First-principles data

Formula  Space group  Case  Theory  Remark  Highest optical phonon frequency at Γ [cm⁻¹]
ZnZr$_2$N (zinc zirconium nitride)  R$\bar{3}$m  -  PET-OMat-S (machine-learned potential)  without LO-TO splitting  507
Sc$_3$In$_3$TiSe$_8$ (scandium indium titanium selenide)  R$\bar{3}$m  -  PET-OMAD-S+D3(BJ) (machine-learned potential)  without LO-TO splitting  302
FePtNi10  C2/m  -2.4% uniaxial strain along [010]  PBEsol  without LO-TO splitting  305
Nb10CoRh  C2/m  +3% biaxial strain in the (100) plane, other dimensions held  PET-OMat-S (machine-learned potential)  without LO-TO splitting  214